[DFT-PBEsol] Mg3Zn2SSe4 (C2, monoclinic): ΔE_f = -1.02 eV atom⁻¹
[r²SCAN+SOC] Zr3AlSe (Cmcm, orthorhombic): ΔE_f = -0.77 eV atom⁻¹
[PET-MAD-S 1.6 (machine-learned potential)] Ca2Sc2AlSe6 (C2/m, monoclinic): ΔE_f = -1.83 eV atom⁻¹
[DFT-PBEsol] MnTi2S4 (C2/m, monoclinic): ΔE_f = -1.30 eV atom⁻¹
[DFT-PBEsol] CrSi (P4/nmm, tetragonal): ΔE_f = -0.37 eV atom⁻¹ [measured: CrSi (P213): formation enthalpy -12.7 kcal/mol (298 K)]
[SevenNet-l3i5 (machine-learned potential)] Nb2Mo2S3Se5 (Cm, monoclinic) (remark: doubtful: it includes the strain energy of another functional's geometry): ΔE_f = -0.82 eV atom⁻¹
[SevenNet-0 (machine-learned potential)] LiCuZnHfS4 (P222, orthorhombic): ΔE_f = -1.00 eV atom⁻¹
[optB88-vdW] Sc5Ru4Rh (P4/mmm) (remark: doubtful: it includes the strain energy of another functional's geometry): ΔE_f = -0.73 eV atom⁻¹
[DFT-PBEsol] CdGaSbSe (R3m): ΔE_f = -0.34 eV atom⁻¹
[DFT-PBEsol] Mg2Cd4SSe5 (P1, triclinic): ΔE_f = -0.79 eV atom⁻¹
[r²SCAN+D3(BJ)] Cu4Sb4Se3STe4 (Pm, monoclinic) (remark: doubtful: it includes the strain energy of another functional's geometry): ΔE_f = -0.11 eV atom⁻¹
[hybrid DFT (HSE06)] Hf6In2N (Fm-3m) (remark: doubtful: it includes the strain energy of another functional's geometry): ΔE_f = -0.54 eV atom⁻¹